First-principles data

trigonal SrTaSbO6 [P-31c] by r2SCAN meta-GGA → fixed-lattice dE_CBM/dT at room temperature -0.26 meV/K, zero-point renormalization of the conduction band minimum at fixed lattice parameters -228 meV, CB edge energy shift ΔEc at room temperature excluding lattice expansion -269 meV
cubic SnS2 [Fd-3m] by r2SCAN meta-GGA → valence band edge slope dE_v/dT at room temperature with fixed lattice parameters 0.40 meV/K, ZPR_v at fixed lattice constants 84 meV, fixed-lattice ΔE_VBM(300 K) 164 meV
cubic In3AlSb4 [P-43m] by r2SCAN meta-GGA → fixed-lattice dE_CBM/dT at room temperature -0.08 meV/K, zero-point renormalization of the conduction band minimum at fixed lattice parameters -7 meV, CB edge energy shift ΔEc at room temperature excluding lattice expansion -26 meV
monoclinic Cu2CdGeTeS3 [Cm] by r2SCAN meta-GGA → fixed-lattice dE_CBM/dT at room temperature -0.14 meV/K, zero-point renormalization of the conduction band minimum at fixed lattice parameters -28 meV, CB edge energy shift ΔEc at room temperature excluding lattice expansion -56 meV
BaSr2PbF8 [I4/mmm] by r2SCAN meta-GGA → valence band edge slope dE_v/dT at room temperature with fixed lattice parameters 1.16 meV/K, ZPR_v at fixed lattice constants 536 meV, fixed-lattice ΔE_VBM(300 K) 726 meV
rhombohedral CdAlAsSe [R3m] by r2SCAN meta-GGA → valence band edge slope dE_v/dT at room temperature with fixed lattice parameters 0.21 meV/K, ZPR_v at fixed lattice constants 39 meV, fixed-lattice ΔE_VBM(300 K) 85 meV
beta-NaFeO2-type LiInS2 by r2SCAN meta-GGA → valence band edge slope dE_v/dT at room temperature with fixed lattice parameters 0.36 meV/K, ZPR_v at fixed lattice constants 91 meV, fixed-lattice ΔE_VBM(300 K) 166 meV
orthorhombic HgZn3Se4 [Pmn2_1] by r2SCAN meta-GGA → fixed-lattice dE_CBM/dT at room temperature -0.08 meV/K, zero-point renormalization of the conduction band minimum at fixed lattice parameters -20 meV, CB edge energy shift ΔEc at room temperature excluding lattice expansion -37 meV
zinc blende GaP [F-43m] by r2SCAN meta-GGA → fixed-lattice dE_CBM/dT at room temperature -0.20 meV/K, zero-point renormalization of the conduction band minimum at fixed lattice parameters -37 meV, CB edge energy shift ΔEc at room temperature excluding lattice expansion -77 meV
rhombohedral BiInSe3 [R3m] by r2SCAN meta-GGA → valence band edge slope dE_v/dT at room temperature with fixed lattice parameters 0.07 meV/K, ZPR_v at fixed lattice constants 17 meV, fixed-lattice ΔE_VBM(300 K) 32 meV
orthorhombic HgZnSe2 [Pmn2_1] by r2SCAN meta-GGA → valence band edge slope dE_v/dT at room temperature with fixed lattice parameters 0.01 meV/K, ZPR_v at fixed lattice constants 23 meV, fixed-lattice ΔE_VBM(300 K) 17 meV
tetragonal Zr2TiO6 [P4_2/mnm] by r2SCAN meta-GGA → fixed-lattice dE_CBM/dT at room temperature -0.03 meV/K, zero-point renormalization of the conduction band minimum at fixed lattice parameters -312 meV, CB edge energy shift ΔEc at room temperature excluding lattice expansion -306 meV
Cd8Te7Se [F-43m] by r2SCAN meta-GGA → fixed-lattice dE_CBM/dT at room temperature -0.10 meV/K, zero-point renormalization of the conduction band minimum at fixed lattice parameters -16 meV, CB edge energy shift ΔEc at room temperature excluding lattice expansion -41 meV
orthorhombic Cd4Te3Se [Pmm2] by r2SCAN meta-GGA → fixed-lattice dE_CBM/dT at room temperature -0.13 meV/K, zero-point renormalization of the conduction band minimum at fixed lattice parameters -14 meV, CB edge energy shift ΔEc at room temperature excluding lattice expansion -48 meV
MgZnTe2 [I-42d] by r2SCAN meta-GGA → valence band edge slope dE_v/dT at room temperature with fixed lattice parameters 0.27 meV/K, ZPR_v at fixed lattice constants 37 meV, fixed-lattice ΔE_VBM(300 K) 98 meV
trirutile MgTa2O6 by r2SCAN meta-GGA → valence band edge slope dE_v/dT at room temperature with fixed lattice parameters 0.25 meV/K, ZPR_v at fixed lattice constants 260 meV, fixed-lattice ΔE_VBM(300 K) 300 meV